Calculated properties

| Crystal | Space group | System | Theory | Remark | Result |
|---|---|---|---|---|---|
| SiH2I* decomposition to SiH2* + I* on the Si termination of C49-TiSi2(021) in the a < c < b cell setting | - | - | optB88-vdW//rev-vdW-DF2 | the same calculation in rev-vdW-DF2 missed its lab check | barrier height from the adsorbed reactant to the transition state 0.45 eV |
| a-Ga-Zn-O (cation ratio Ga:Zn = 1:5) | - | Ga atom (bonded to 4 O; 3.23 Å from the defect) at interstitial H (charge -1; as H on metal; nearest metals Zn at 1.7 Å, Zn at 2.0 Å, Zn at 2.2 Å, Zn at 3.0 Å and Ga at 3.2 Å) | HSE06 on r²SCAN geometries | such values missed their lab check; a learned potential made the glass; usually not the lowest form at this charge | C_Q (e²qQ/h) of ⁷¹Ga 15.7 MHz |
| AbBcA BaCcB-stacked α-In2Se3 bilayer with the fourfold-coordinated sides facing outward | - | in-plane lattice strained -1% along both axes, site letters run upward, cations lowercase and anions uppercase | LDA | not checked against measurements; a layer's own planes slip at some shifts, so it may keep its form only by symmetry | valence band edge referenced to the upper vacuum level -5.048 eV; vacuum-aligned CBM (top-side vacuum reference) -4.525 eV |
| electron ionization of gaseous InH(NH3) with neutral loss of InH to leave NH3⁺ and 2 free electrons | - | - | PBE0-D3(BJ)//ωB97X-D3(BJ) | not checked against measurements | 0 K thermochemical threshold energy 10.41 eV |
| one H sitting in an O vacancy of amorphous In-Zn oxide having In:Zn = 1:3 | - | charge state +1, H bonded to Zn (1.77 Å) and In (1.87 Å), closest O 2.55 Å away from H | r²SCAN | a learned potential made the glass; this method's wavenumbers just missed their lab check | maximum harmonic vibrational wavenumber of H 1426 cm-1; q_Bader(H) -0.46 e |
| gas-phase ion-pair formation e⁻ + TaCl4(dmae) → TaCl4⁻ + dmae⁺ (rearranged) + e⁻ | - | dmae: 2-dimethylaminoethoxo | r²SCAN-D4//ωB97X-D3(BJ) | not checked against measurements; a ground state's spin is unsure | 0 K thermochemical threshold energy 8.17 eV |
| hydrolytic Si–N scission by the acid H3O⁺(aq) in a SiF3-NHSiH3 cluster representing silicon nitride | - | 3 additional explicit water molecules, 1 M etchant, associative mechanism | PBE0-D3(BJ)/SMD//B3LYP-D4 | this method missed its lab check; the change with temperature is unreliable; probably too high, as the hydronium must stay beside the bond; ωB97M-V's Si-N barriers are far below those from measured etch rates | log10 of the Eyring rate constant per bond (s⁻¹) at 80 °C and 1 M etchant 3.1; log10 of the Eyring rate constant per bond (s⁻¹) at 160 °C and 1 M etchant 3.0 |
| cubic magnesium monoxide (MgO) | Fm-3m, No. 225 | Ti_Mg defect, lowest-energy configuration for each charge state | DD-r²SCAN | the supercell may bias an open shell's anisotropy; not checked against measurements | lowest eigenvalue of the elastic dipole tensor in charge state +1, with the Fermi level at the VBM (positive for lattice expansion) 1.4 eV; P_2 (principal elastic dipole components ordered P_1 ≤ P_2 ≤ P_3, positive = expansive), q = +1, E_F = E_VBM 3.3 eV; P_1 in the +1 charge state for E_F = E_v (elastic dipole principal values ordered P_1 ≥ P_2 ≥ P_3, positive for dilatation of the crystal) 3.3 eV |